Computed values

According to r²SCAN+rVV10 with HSE06 band edges, the cubic BaF$_{2}$(110)/cubic Ca$_{2}$Nb$_{2}$O$_{7}$(110) interface has a valence offset (film less substrate) of -3.09 eV and a conduction offset (film less substrate) of 2.82 eV.